First-principles data

compound  symmetry  system  functional  remark  result
indium gallium zinc oxide  R3m, #160  Fe at the Zn position, ordered cell, 1 × 10²⁰ defects per cm³, each with charge +2 and 4 unpaired electrons, no phonon scattering by free carriers  HSE06 (partly with r²SCAN force constants) + T-matrix and Boltzmann transport  the same calculation in r2SCAN missed its lab check on dopants that give free carriers; the defect's scattering is probably a little low; leaves out scattering by the defect's spin or reorientation; the real, disordered material conducts heat much less well  in-plane (⊥ c) lattice thermal conductivity at 300 K 22.6 W/(m K); κ_ph(300 K) along c 16.9 W/(m K)
α-cristobalite SiO2(101) with 4.9 single silanols per nm²  -  Cl atom (in Cl4H2NSi2; bonded to Si; Cl-Si 2.03 Å; one of 3 alike) of the adsorbed product of the step O-Si(SiCl3)Cl2* + NH3 → O-Si(SiCl3)Cl(NH2)* + HCl (earlier: Si2Cl6 binds at O-H and loses Cl as HCl; SiCl3 = trichlorosilyl), coverage 0.61 per nm²  r²SCAN ΔSCF on r²SCAN+rVV10 geometries  its lab check passed, but had no case like this; the product may have lower forms  Cl 2p3/2 binding energy (referenced to the vacuum level of the adsorbate-free surface, calibrated to one measured line) 206.13 eV
amorphous HfO2 surface bearing 6.7 OH groups per nm²  -  bis(cyclopentadienyl)dimethylhafnium adsorbed on a full inhibitor layer of acetic acid (bound by AcOH + OH* → C2H3O2* + H2O; 6.7 per nm²), 1.19 nm² surface unit cell  HSE06-D3(BJ)//r²SCAN+rVV10  not checked against measurements; one patch of a glass that a learned potential made  molecular E_ads, negative for exothermic adsorption -0.83 eV